Calculated properties

crystal & space group & case & theory & remark & result \\
\hline
zinc-blende GaP & F$\bar{4}$3m & Mg–vacancy complex ($\mathrm{Mg_{Ga}}$–$\mathrm{V_{P}}$), charge +1, spin 1/2, about C3v symmetry, nucleus: Mg with 3 P at 2.46 Å, part of the defect, 3.95 Å from the atom with the most spin & PBEsol on HSE06 geometries & this charge is never the stable one; the isotropic part lacks core polarization & ²⁵Mg isotropic hyperfine coupling constant -5.12 MHz; ²⁵Mg axial hyperfine parameter b (A∥ = a + 2b) -1.28 MHz \\
cleavage of CH$_{3}$CH$_{2}$CH$_{3}$* into CH$_{3}$CHCH$_{3}$* and H* on Al/Cu-terminated η2-CuAl(001) (setting with b shortest and a longest) & - & - & RPBE//rev-vdW-DF2 & not checked against measurements & energy change of the surface reaction, each species adsorbed on its own 0.24 eV \\
the aqueous oxidation of the Ga-As bond of Ga(OH)2(H2O)-AsH2 (a cluster model of GaAs) by H2O2 & - & 3 further explicit waters, etchant at 1 mol/L, multistep oxidation & DLPNO-CCSD(T)/CBS//B3LYP-D4 plus ωB97M-V/SMD solvation & this method missed its lab check; the change with temperature is unreliable; B3LYP-D4 and ωB97M-V disagree, so the saddle may be misplaced; the metal has fewer neighbors than in many solids, so may react far more easily than its film; the metal may hold too few waters; ωB97M-V's barriers on metals are below measured ones & log10 of the Eyring rate constant per bond (s⁻¹) at 80 °C and 1 M etchant -4.8 \\
Os & P6$_{3}$/mmc & freestanding (0001) thin film (t = 0.65 nm), 3 atomic layers thick, top surface covered by an ordered nitrogen overlayer at 7.7 atoms nm⁻² & PBEsol on rescaled r2SCAN geometries & this method missed its lab check on elements' work functions & average work function of the top and bottom surfaces 5.73 eV \\